{"formula": "orthorhombic Zr₅NbRu₆", "sg": "Immm, no. 71", "xc": "r²SCAN", "imaginary dielectric function ε_2 (interband only) at 0.5 eV": 49, "imaginary dielectric function ε_2 (interband only) at 0.75 eV": 41, "imaginary dielectric function ε_2 (interband only) at 1 eV": 30, "imaginary dielectric function ε_2 (interband only) at 1.25 eV": 26, "imaginary dielectric function ε_2 (interband only) at 1.5 eV": 25, "imaginary dielectric function ε_2 (interband only) at 2 eV": 24}
{"formula": "cubic Eu₂ZnGa", "sg": "Fm-3m, no. 225", "xc": "r²SCAN", "imaginary dielectric function ε_2 (interband only) at 3 eV": 12, "imaginary dielectric function ε_2 (interband only) at 5 eV": 5.0}
{"formula": "monoclinic AuIrTe₄", "sg": "P2/m, no. 10", "xc": "r²SCAN+rVV10", "imaginary dielectric function ε_2 (interband only) at 3 eV": 16, "imaginary dielectric function ε_2 (interband only) at 5 eV": 7.7}
{"formula": "Y4ScAg5", "sg": "P4/mmm", "xc": "r²SCAN", "imaginary dielectric function ε_2 (interband only) at 3 eV": 6.2, "imaginary dielectric function ε_2 (interband only) at 5 eV": 5.6}
{"formula": "tetragonal La₂Ga₂Al₅", "sg": "P4/mmm, no. 123", "xc": "r²SCAN", "imaginary dielectric function ε_2 (interband only) at 0.5 eV": 56, "imaginary dielectric function ε_2 (interband only) at 0.75 eV": 40, "imaginary dielectric function ε_2 (interband only) at 1 eV": 36, "imaginary dielectric function ε_2 (interband only) at 1.25 eV": 33, "imaginary dielectric function ε_2 (interband only) at 1.5 eV": 33, "imaginary dielectric function ε_2 (interband only) at 2 eV": 42}
{"formula": "La2ReOs2B5", "sg": "C2", "xc": "r²SCAN", "imaginary dielectric function ε_2 (interband only) at 3 eV": 15, "imaginary dielectric function ε_2 (interband only) at 5 eV": 10}
{"formula": "tetragonal BaPd₂Bi₂", "sg": "I4/mmm, no. 139", "xc": "r²SCAN+rVV10", "imaginary dielectric function ε_2 (interband only) at 3 eV": 7.6, "imaginary dielectric function ε_2 (interband only) at 5 eV": 8.8}
{"formula": "orthorhombic Pd₃SbTe", "sg": "Pmc2₁, no. 26", "xc": "r²SCAN", "imaginary dielectric function ε_2 (interband only) at 3 eV": 6.9, "imaginary dielectric function ε_2 (interband only) at 5 eV": 5.8}